Simulation summary

Mo3Si in contact with BP(001) by r2SCAN with HSE06 band edges (remark: this method failed a lab check: a barrier's change between two contacts on one III–V crystal; this method failed a lab check: a barrier's change between two nitrides or other such compounds on Si or Ge) => electron barrier 1.23 eV, hole barrier 0.716 eV
P63/mmc Ta4AlC3(0001) on P-43m Cu3NbS4(110) by r2SCAN+rVV10 with HSE06 band edges (remark: this method failed a lab check: a barrier's change between two metals on one substrate) => electron barrier 0.822 eV, hole barrier 1.76 eV
Co2Si in contact with AlSb(110) by r2SCAN with HSE06 band edges (remark: this method failed a lab check: a barrier's change between two contacts on one III–V crystal; this method failed a lab check: a barrier's change between two nitrides or other such compounds on Si or Ge) => electron barrier 0.703 eV, hole barrier 0.868 eV
R-3 Pd20Te7(01-12)/Imma MgB7(010) by r2SCAN+rVV10 with HSE06 band edges (remark: this method failed a lab check: a barrier's change between two metals on one substrate) => electron barrier 1.33 eV, hole barrier 0.825 eV
I4/mmm WSi2(101) on P42/mnm MgF2(110), fit 3 by r2SCAN+rVV10 with HSE06 band edges (remark: this method failed a lab check: a barrier's change between two metals on one substrate) => electron barrier 2.88 eV, hole barrier 6.75 eV
Fm-3m Ag(111)/Pnna GeAsSe(001), coincidence cell 2 by r2SCAN+rVV10 with HSE06 band edges (remark: this method failed a lab check: a barrier's change between two metals on one substrate) => electron barrier 0.581 eV, hole barrier 1.70 eV
Tl in contact with Ge(110) by r2SCAN with HSE06 band edges => electron barrier 0.567 eV, hole barrier 0.0851 eV
Fm-3m Pd(111) on F-43m AgI(111)A, fit 3 by r2SCAN+rVV10 with HSE06 band edges (remark: this method failed a lab check: a barrier's change between two metals on one substrate) => electron barrier 1.16 eV, hole barrier 1.11 eV
Fm-3m Pt(111)/R-3 BaSnF6(11-20) by r2SCAN+rVV10 with HSE06 band edges (remark: this method failed a lab check: a barrier's change between two metals on one substrate) => electron barrier 2.03 eV, hole barrier 5.72 eV
I4/mmm TiAl3(001) on Cc Cu2GeS3(010), fit 2 by r2SCAN+rVV10 with HSE06 band edges (remark: this method failed a lab check: a barrier's change between two metals on one substrate) => electron barrier 0.292 eV, hole barrier 0.938 eV
I4/mcm CoSn2(101)/Fd-3m MgRh2O4(110) by r2SCAN+rVV10 with HSE06 band edges (remark: this method failed a lab check: a barrier's change between two metals on one substrate) => electron barrier 1.92 eV, hole barrier 1.20 eV
Fm-3m Ag(111) on R-3m B(01-12), fit 4 by r2SCAN+rVV10 with HSE06 band edges (remark: this method failed a lab check: a barrier's change between two metals on one substrate) => electron barrier 1.51 eV, hole barrier 0.545 eV
Pm-3m TbMg(100)/F-43m BeS(100), coincidence cell 2 by r2SCAN+rVV10 with HSE06 band edges (remark: this method failed a lab check: a barrier's change between two metals on one substrate; 4f levels left out) => electron barrier 1.13 eV, hole barrier 2.95 eV
ML TiS3 contacted by Sc(10-10) by r2SCAN+rVV10 with HSE06 band edges (remark: the sheet didn't stay whole; this method failed a lab check: a barrier's change between two contacts, against spectra) => electron barrier 0.0614 eV, hole barrier 1.05 eV
I4_1/amd Sn(101)/C2/c Y2SiO5(20-1) by r2SCAN+rVV10 with HSE06 band edges (remark: this method failed a lab check: a barrier's change between two metals on one substrate) => electron barrier 2.17 eV, hole barrier 4.39 eV
monolayer SnS2 on Ru(11-20) by r2SCAN+rVV10 with HSE06 band edges (remark: the sheet didn't stay whole; this method failed a lab check: a barrier's change between two contacts, against spectra) => electron barrier 0.617 eV, hole barrier 1.85 eV